{"compound": "tetragonal MgF2(101)/cubic Mg2Sn(111)", "method": "r2SCAN+rVV10 with HSE06 band edges", "valence offset (film less substrate) [eV]": -7.96, "conduction offset (film less substrate) [eV]": 1.63}
{"compound": "cubic Ar(110)/orthorhombic Y3TaO7(100), fit 3", "method": "r2SCAN+rVV10 with HSE06 band edges", "valence offset (film less substrate) [eV]": -5.53, "conduction offset (film less substrate) [eV]": -0.189}
{"compound": "P63/mmc BN(0001) on P63mc CdS(10-10), fit 2", "method": "r2SCAN+rVV10 with HSE06 band edges", "valence offset (film less substrate) [eV]": -0.101, "conduction offset (film less substrate) [eV]": 3.22}
{"compound": "I-4 ZnGa2Se4(100) on P41212 SiO2(001)", "method": "r2SCAN+rVV10 with HSE06 band edges", "valence offset (film less substrate) [eV]": 3.56, "conduction offset (film less substrate) [eV]": -1.57}
{"compound": "trigonal La2O2S(0001)/tetragonal LaOF(101)", "method": "r2SCAN+rVV10 with HSE06 band edges", "valence offset (film less substrate) [eV]": 0.829, "conduction offset (film less substrate) [eV]": -1.48}
{"compound": "Fm-3m NaBr(110) on I41/a SrAu2O4(100)", "method": "r2SCAN+rVV10 with HSE06 band edges", "valence offset (film less substrate) [eV]": -1.57, "conduction offset (film less substrate) [eV]": 0.638}
{"compound": "cubic SrF2(110)/tetragonal BaSrTi2O6(100) [perovskite (110)]", "method": "r2SCAN+rVV10 with HSE06 band edges", "valence offset (film less substrate) [eV]": -3.01, "conduction offset (film less substrate) [eV]": 2.75}
{"compound": "t-HfO2(101)/InSe(0001) (P6_3/mmc)", "method": "r2SCAN+rVV10 with HSE06 band edges", "valence offset (film less substrate) [eV]": -2.16, "conduction offset (film less substrate) [eV]": 3.03}
{"compound": "P-3m1 MgBr2(0001) on R-3m B(10-11)", "method": "r2SCAN+rVV10 with HSE06 band edges", "valence offset (film less substrate) [eV]": -2.96, "conduction offset (film less substrate) [eV]": 0.445}
{"compound": "tetragonal CuGaS2(110)/rhombohedral RbDyO2(10-14)", "method": "r2SCAN+rVV10 with HSE06 band edges", "remark": "4f levels left out", "valence offset (film less substrate) [eV]": 0.899, "conduction offset (film less substrate) [eV]": -1.95}
{"compound": "Fm-3m PbF2(110) on C2/m BiSe2(100)", "method": "r2SCAN+rVV10 with HSE06 band edges", "valence offset (film less substrate) [eV]": -2.41, "conduction offset (film less substrate) [eV]": 2.07}
{"compound": "cubic KCl(100)/hexagonal CaAgAs(10-10)", "method": "r2SCAN+rVV10 with HSE06 band edges", "valence offset (film less substrate) [eV]": -5.45}
{"compound": "cubic NaBr(100)/cubic CdTe(100)", "method": "r2SCAN+rVV10 with HSE06 band edges", "valence offset (film less substrate) [eV]": -2.12, "conduction offset (film less substrate) [eV]": 1.93}
{"compound": "Fm-3m LiCl(100) on I-42m NiSi3P4(102)", "method": "r2SCAN+rVV10 with HSE06 band edges", "valence offset (film less substrate) [eV]": -2.49, "conduction offset (film less substrate) [eV]": 4.49}
{"compound": "hexagonal MoS2(0001)/cubic Cu3NbS4(110)", "method": "r2SCAN+rVV10 with HSE06 band edges", "valence offset (film less substrate) [eV]": -0.323, "conduction offset (film less substrate) [eV]": -1.46}
{"compound": "orthorhombic CaZrO3(010)/tetragonal PbTiO3(100)", "method": "r2SCAN+rVV10 with HSE06 band edges", "valence offset (film less substrate) [eV]": -1.28, "conduction offset (film less substrate) [eV]": 1.49}
{"compound": "cubic ZnSe(110)/rhombohedral BaTiO3(11-20)", "method": "r2SCAN+rVV10 with HSE06 band edges", "valence offset (film less substrate) [eV]": 2.71, "conduction offset (film less substrate) [eV]": 1.38}
{"compound": "cubic PbF2(110)/cubic La2O3(110)", "method": "r2SCAN+rVV10 with HSE06 band edges", "valence offset (film less substrate) [eV]": -0.531, "conduction offset (film less substrate) [eV]": -0.0126}
{"compound": "Pnma Mg2SiO4(010) on R3m InGaZnO4(11-20)", "method": "r2SCAN+rVV10 with HSE06 band edges", "valence offset (film less substrate) [eV]": -0.886, "conduction offset (film less substrate) [eV]": 2.91}
{"compound": "cubic NaCl(100)/cubic BaS(100)", "method": "r2SCAN+rVV10 with HSE06 band edges", "valence offset (film less substrate) [eV]": -2.51, "conduction offset (film less substrate) [eV]": 1.11}
{"compound": "P63/mmc WSe2(0001) on Fm-3m CaO(100)", "method": "r2SCAN+rVV10 with HSE06 band edges", "valence offset (film less substrate) [eV]": 0.302, "conduction offset (film less substrate) [eV]": -3.59}
{"compound": "α-CaF2(111)/rhombohedral SbI3(0001)", "method": "r2SCAN+rVV10 with HSE06 band edges", "valence offset (film less substrate) [eV]": -3.57, "conduction offset (film less substrate) [eV]": 3.73}
{"compound": "Fm-3m NaF(100) on P-3m1 Cs2PtC2(11-20)", "method": "r2SCAN+rVV10 with HSE06 band edges", "valence offset (film less substrate) [eV]": -5.44, "conduction offset (film less substrate) [eV]": 1.88}
{"compound": "B1 KF(100)/anti-Ruddlesden-Popper Na4OI2(001)", "method": "r2SCAN+rVV10 with HSE06 band edges", "valence offset (film less substrate) [eV]": -3.63, "conduction offset (film less substrate) [eV]": 1.05}
{"compound": "cubic CuBr(110)/orthorhombic CsPbBr3(010)", "method": "r2SCAN+rVV10 with HSE06 band edges", "valence offset (film less substrate) [eV]": -0.0915, "conduction offset (film less substrate) [eV]": 0.428}
{"compound": "tetragonal MgF2(110)/t-ZrO2(100)", "method": "r2SCAN+rVV10 with HSE06 band edges", "valence offset (film less substrate) [eV]": -2.74, "conduction offset (film less substrate) [eV]": 1.20}
{"compound": "hexagonal MoS2(0001)/hexagonal WS2(0001)", "method": "r2SCAN+rVV10 with HSE06 band edges", "valence offset (film less substrate) [eV]": -0.232, "conduction offset (film less substrate) [eV]": -0.290}
{"compound": "Fm-3m LiBr(100) on R-3m YOF(0001)", "method": "r2SCAN+rVV10 with HSE06 band edges", "valence offset (film less substrate) [eV]": 1.16, "conduction offset (film less substrate) [eV]": 0.631}
{"compound": "cubic NaCl(100)/orthorhombic Cs2S3(010)", "method": "r2SCAN+rVV10 with HSE06 band edges", "valence offset (film less substrate) [eV]": -3.37, "conduction offset (film less substrate) [eV]": 0.900}
{"compound": "α-CaF2(111)/monoclinic LaNbO4(110), fit 2", "method": "r2SCAN+rVV10 with HSE06 band edges", "valence offset (film less substrate) [eV]": -3.04, "conduction offset (film less substrate) [eV]": 1.19}
{"compound": "rhombohedral BaSiF6(10-10)/cubic PbSe(100)", "method": "r2SCAN+rVV10 with HSE06 band edges", "valence offset (film less substrate) [eV]": -5.93, "conduction offset (film less substrate) [eV]": 4.07}
{"compound": "R-3m CaCN2(11-20) on R-3m SrCN2(01-12)", "method": "r2SCAN+rVV10 with HSE06 band edges", "valence offset (film less substrate) [eV]": 0.167, "conduction offset (film less substrate) [eV]": 0.613}